Computed values

Within r2SCAN meta-GGA, Ba2RhPd3Sn4 in P-4m2 is found to have an occupation n_5s per Sn atom of 1.5, an occupied Sn 5s band centre relative to E_F of -7.39 eV, an occupation n_5p per Sn atom of 2.9 and an occupied Sn 5p band centre relative to E_F of -2.65 eV. Within r2SCAN+rVV10, ZnTi2Sn2O7 in C2/c is found to have an occupation n_5p per Sn atom of 1.1, an occupied Sn 5p band centre relative to the VBM of -2.67 eV, an occupation n_2p per O atom of 5.0 and an occupied O 2p band centre relative to the VBM of -2.93 eV. Within r2SCAN+U, Ag4Cu2F9 in C2/c is found to have an occupation n_4d per Ag atom of 9.8, an occupied Ag 4d band centre relative to E_F of -1.53 eV, an occupation n_3d per Cu atom of 9.1, an occupied Cu 3d band centre relative to E_F of -3.69 eV, an occupation n_2p per F atom of 5.7 and an occupied F 2p band centre relative to E_F of -3.94 eV. Within r2SCAN meta-GGA, CaNi4Ir in Cmmm is found to have an occupation n_3d per Ni atom of 8.8, an occupied Ni 3d band centre relative to E_F of -1.92 eV, an occupation n_5d per Ir atom of 8.2 and an occupied Ir 5d band centre relative to E_F of -2.95 eV. Hf3Ti2Sn in Cmmm was studied in r2SCAN meta-GGA, where its occupation n_5p per Sn atom equals 3.1 and its occupied Sn 5p band centre relative to E_F equals -3.09 eV. Within r2SCAN+U, Cs2Ni(NO3)4 in P-1 is found to have an occupation n_5p per Cs atom of 6.0, an occupied Cs 5p band centre relative to the VBM of -6.10 eV, an occupation n_3d per Ni atom of 8.2, an occupied Ni 3d band centre relative to the VBM of -2.72 eV, an occupation n_2p per N atom of 1.8 and an occupied N 2p band centre relative to the VBM of -8.08 eV. Rh2CuSi in P4/mmm was studied in r2SCAN meta-GGA, where its occupation n_4d per Rh atom equals 8.5, its occupied Rh 4d band centre relative to E_F equals -3.05 eV, its occupation n_3d per Cu atom equals 9.7, its occupied Cu 3d band centre relative to E_F equals -2.24 eV, its occupation n_3p per Si atom equals 2.6 and its occupied Si 3p band centre relative to E_F equals -5.23 eV. Tl2PuTe3 in C2/m was studied in r2SCAN+rVV10, where its occupation n_6s per Tl atom equals 1.9, its occupied Tl 6s band centre relative to E_F equals -4.55 eV, its occupation n_6p per Tl atom equals 1.1, its occupation n_6d per Pu atom equals 2.3, its occupation n_5f per Pu atom equals 5.2 and its occupied Pu 5f band centre relative to E_F equals -1.33 eV. Within r2SCAN meta-GGA, LiMg(SO4)F in P-1 is found to have an occupation n_3p per S atom of 1.2, an occupied S 3p band centre relative to the VBM of -6.08 eV, an occupation n_2p per O atom of 5.0, an occupied O 2p band centre relative to the VBM of -2.74 eV, an occupation n_2p per F atom of 5.9 and an occupied F 2p band centre relative to the VBM of -2.75 eV. ytterbium orthoaluminate perovskite was studied in r2SCAN meta-GGA, where its occupation n_2p per O atom equals 5.1 and its occupied O 2p band centre relative to the VBM equals -2.52 eV. Within r2SCAN+rVV10, C9H14CdN3NaO10 in P-1 is found to have an occupation n_4d per Cd atom of 10, an occupied Cd 4d band centre relative to the VBM of -5.88 eV, an occupation n_2p per C atom of 2.3, an occupied C 2p band centre relative to the VBM of -5.14 eV, an occupation n_2p per O atom of 4.8 and an occupied O 2p band centre relative to the VBM of -2.85 eV. TaFe4In in F-43m was studied in r2SCAN meta-GGA, where its occupation n_5d per Ta atom equals 4.1, its occupied Ta 5d band centre relative to E_F equals -2.63 eV, its occupation n_3d per Fe atom equals 6.8, its occupied Fe 3d band centre relative to E_F equals -2.52 eV, its occupation n_5s per In atom equals 1.2 and its occupied In 5s band centre relative to E_F equals -7.13 eV.